crystal & space group & system & theory & remark & result & experiment \\
\hline
AtLaNiO6 & P312 & neutral At self-interstitial, 27-atom cell & SCAN0 & doubtful: a hybrid seldom loses a moment, so this one has probably kept a false state from its start & calculated widest gap near the Fermi level 1.170 eV; calculated gap between filled and empty levels 0.000 eV; net spin moment of the cell 0.000 μB; largest spin moment on one atom 0.001 μB & - \\
Br5ClTa2Zn & Cm & - & DFT (LDA) & doubtful: it includes the strain energy of another functional's geometry & formation energy -1.03 eV per atom & - \\
TiNbWAl & P4mm & (110) surface, 9.2 Å film & hybrid DFT (HSE06) & doubtful: it includes the strain energy of another functional's geometry & surface energy 2.51 J/m² & - \\
AlInN2 & Cm & - & vdW-DF-cx & - & calculated widest gap near the Fermi level 1.416 eV; calculated gap between filled and empty levels 1.416 eV & Al0.5In0.5N (alloy, wurtzite, P63mc): optical gap 2.56 eV (film, sputtered on sapphire, degenerate n-type 10^20-10^21 cm-3, Burstein-Moss shifted) \\
Ge4PdRh3Sr2 & P-4m2 & neutral Ge monovacancy (site 1 of 3), 30-atom cell & DFT (r2SCAN) & - & density of states within about 0.4 eV of the Fermi level 0.587 states/eV per atom & - \\
Co3Ni2O8 & C2/m & neutral O vacancy (next to 3 Co), 26-atom cell, from the pure elements & DFT (r2SCAN) & doubtful & formation energy 2.99 eV & - \\
Hg5S2Te3 & F222 & substitutional Bi impurity at the Te site (site 1 of 2), 1 in 9 & DFT (LDA) & - & substitution energy 1.09 eV & - \\
Nb5PSi2 & Fmmm & substitutional Zn impurity at the Si site, 1 in 8 & r2SCAN+rVV10 & - & density of states within about 0.4 eV of the Fermi level 0.440 states/eV per atom & - \\
Ti2Ag & I4/mmm & - & PET-MAD-S 1.6 (machine-learned potential) & - & volume 17.1 Å³ per atom & - \\
KN6Rb & I422 & - & DFT (r2SCAN) & - & electron effective mass 1.18 electron masses & - \\
MoTaW2 & P4/mmm & substitutional Hf impurity at the Ta site, 1 in 8 & DFT (PBEsol) & - & substitution energy 0.42 eV & - \\
Mo3Se8Ti & Pmm2 & - & hybrid DFT (HSE06) & - & density of states within about 0.4 eV of the Fermi level 0.215 states/eV per atom & - \\
CuO6SrTe & P312 & neutral O monovacancy, 27-atom cell, from the pure elements & r2SCAN+D3(BJ)-ATM & doubtful: it includes the strain energy of another functional's geometry & formation energy 0.15 eV & - \\
Cl6NaRb2Y & Fm-3m & - & HSE06@PBE & - & calculated band gap 6.45 eV & - \\
MoS2Se2W & Pmc21 & 2D form, 2 layers & DFT (LDA) & - & hole mass (harmonic mean over directions) 1.246 m_e & - \\
Mg2Y3 & P4/mmm & (110) surface, 10.4 Å film & DFT (r2SCAN) & - & density of states within about 0.2 eV of the Fermi level 1.262 states/eV per atom & - \\
Au3BiInSb & P21/m & - & DFT (PBEsol) & - & lattice constant a 7.401 Å; lattice constant b 4.089 Å; lattice constant c 8.851 Å; density 12.86 g/cm³; mean distance to the nearest neighbour 2.814 Å; β of the conventional cell 91.68 ° & - \\
Al6Ge2Rh & P-62m & - & r2SCAN+SOC & - & density of states within about 0.2 eV of the Fermi level 0.174 states/eV per atom & - \\
I4O3W2 & P-1 & - & r2SCAN+rVV10 & - & lattice constant a 7.494 Å; lattice constant b 8.386 Å; lattice constant c 9.363 Å & - \\
modified spinel magnesium orthosilicate & - & substitutional Mo impurity at the Mg site (site 2 of 3), 1 in 16 & hybrid DFT (HSE06) & - & calculated widest gap near the Fermi level 3.307 eV; calculated gap between filled and empty levels 2.082 eV; net spin moment of the cell 2 μB & undoped Mg2SiO4 (forsterite, Pnma): band gap 8.7 eV (300 K, normal-incidence specular reflectance) \\
IrV3Zr2 & R-3m & substitutional Ta impurity at the vanadium site, 1 in 12 & TM & doubtful: it includes the strain energy of another functional's geometry & substitution energy 0.23 eV & - \\
potassium niobate (KNbO3) & Pm & substitutional La impurity at the K site, 1 in 6 & SevenNet-0 (machine-learned potential) & - & substitution energy -2.86 eV & - \\
Hg3Y & P63/mmc & (10-10) slab, 11.3 Å film & DFT (PBEsol) & - & density of states within about 0.2 eV of the Fermi level 0.652 states/eV per atom & - \\
Al5Ga3P4As4 & Cm & - & hybrid DFT (HSE06) & - & volume 22.2 Å³ per atom & - \\